DFT results

| compound | space group | system | functional | remark | result | experimental value |
|---|---|---|---|---|---|---|
| CdCa$_4$Ba | P4/mmm, #123 | - | HSE06 hybrid DFT | without LO-TO splitting | maximum zone-center phonon frequency (no LO-TO splitting) 163 cm⁻¹ | - |
| TiGeO$_4$ | P2/c, #13 | - | HSE06 hybrid DFT | - | calculated direct band gap 4.258 eV | - |
| Al$_3$Ru$_2$ | I4/mmm, #139 | uniaxial [100] strain of +1% | HSE06 hybrid DFT | - | volume 13.5 Å³ per atom | - |
| InZnSc$_2$ | Fm$\bar{3}$m, #225 | - | SevenNet-0 (machine-learned potential) | - | lowest optical phonon frequency at Γ (imaginary shown as negative) 61.43 cm⁻¹ | - |
| rhombohedral lanthanum aluminate | - | (10$\bar{1}$0) biaxial strain, ε = +0.8% | HSE06 hybrid DFT | - | calculated bandgap 5.11 eV | unstrained LaAlO3 (perovskite, R-3c): band gap 5.6 eV |
| LaNi3Zn2 | Cmmm | - | r2SCAN+rVV10 | - | formation enthalpy -0.32 eV per atom | - |
| PbSn$_2$GeSe$_8$ | P2/m, #10 | - | rVV10 | - | minimum distance from Sn to its nearest neighbors 2.778 Å; maximum first-shell Sn–neighbour separation r$_{max}$ 2.869 Å | - |
| Ti$_3$WSi$_2$Ge$_2$ | Pmmm, #47 | - | DFT (PBEsol) | - | incompressibility 154 GPa | - |
| Pd$_2$TiCa | P4/mmm, #123 | constrained to the CaTiNi$_2$ lattice | DFT-LDA | doubtful | ⟨v$_F$⟩ 2.830 10⁵ m/s | - |
| NiV$_3$Hf$_2$ | R$\bar{3}$m, #166 | constrained to the Ta$_2$V$_3$Ni lattice | PET-OMat-S (machine-learned potential) | - | lowest optical phonon frequency at Γ (imaginary shown as negative) 128.6 cm⁻¹ | - |
| GaY$_3$N | Pm$\bar{3}$m, #221 | - | r2SCAN+SOC | - | electronic DOS in a window of about ±0.2 eV centered on the Fermi energy 0.367 states/eV per atom | - |
| LaHS$_2$ | P2$_1$/m, #11 | ε = -3% along [100], all other strain components zero | HISS | - | lowest optical phonon frequency at Γ (imaginary shown as negative) 70.23 cm⁻¹ | - |
| Sn$_2$TeSe$_5$S | Cm, #8 | - | DFT-LDA | - | formation enthalpy -0.22 eV per atom | - |
| AlTaB | Cmcm, #63 | constrained to the MoAlB lattice | DFT (PBEsol) | - | dimensionless electron–phonon coupling λ$_{el}$-ph 0.350; electron MFP at 300 K 10.15 nm | - |
| ordered IrPTe$_{0.25}$Se$_{0.75}$ | R3, #146 | - | r2SCAN meta-GGA | without LO-TO splitting | maximum zone-center phonon frequency (no LO-TO splitting) 419 cm⁻¹ | - |
| discandium carbide (Sc$_2$C) | I4$_1$/amd, #141 | - | HSE06 hybrid DFT | doubtful | calculated direct band gap 0.767 eV | - |
| Cd$_2$Ir$_3$Zr$_2$ | R$\bar{3}$m, #166 | - | PET-OMat-S (machine-learned potential) | - | incompressibility 130 GPa | - |
| Al$_4$CuTi | P4/mmm, #123 | - | r2SCAN meta-GGA | - | ρ$_{ab}$ (phonon-limited, 300 K) 17.32 μΩ cm; c-axis resistivity due to electron-phonon scattering at 300 K 27.24 μΩ cm; dimensionless electron–phonon coupling λ$_{el}$-ph 0.414; electron MFP at 300 K 6.904 nm | - |
| PtRbO$_6$I | P312, #149 | (11$\bar{2}$0) biaxial strain, ε = -0.8% | HSE06 hybrid DFT | - | calculated bandgap 3.86 eV | - |
| D03 Fe3Ga | Fm-3m | - | r2SCAN meta-GGA | - | lowest optical phonon frequency at Γ (imaginary shown as negative) 181.2 cm⁻¹ | - |
| Al$_2$Ca$_3$S$_6$ | R3, #146 | - | PET-OMAD-S (machine-learned potential) | - | volume 24.3 Å³ per atom | - |
| TiSi2C3 | P3m1 | -0.5% biaxial strain in the (10-10) plane | DFT (PBEsol) | - | lowest optical phonon frequency at Γ (imaginary shown as negative) 127.0 cm⁻¹; orientation-averaged phonon thermal conductivity at 300 K 125.3 W/(m K); 300 K lattice thermal conductivity (LTC) transverse to the c axis 159.2 W/(m K); lattice thermal conductivity in the c direction at 300 K 57.42 W/(m K); direction-averaged lattice contribution to the thermal conductivity at 300 K with every element isotopically pure 142.3 W/(m K) | - |
| SnNiO$_2$ | P6$_3$/mmc, #194 | - | DFT (PBEsol) | not the ground state; doubtful | formation enthalpy -0.80 eV per atom | - |
| Zn$_2$SrP$_2$ | P$\bar{3}$m1, #164 | - | rev-vdW-DF2 | - | volume 20.7 Å³ per atom | - |